According to optPBE-vdW, NiAs-type SnCu [P63/mmc] has a density of states within about 0.4 eV of the Fermi level of 0.332 states/eV per atom.
At the r²SCAN level, BiInMnZr₃Hf₃ [P-6] (superlattice period 1 + 1) shows a density of 10.21 g/cm³, a mean distance to the nearest neighbour of 2.845 Å, a lattice constant a of 8.013 Å, a lattice constant c of 3.476 Å, a mean distance from Zr to its 2 nearest neighbours of 2.612 Å and a mean distance from Hf to its 2 nearest neighbours of 3.035 Å.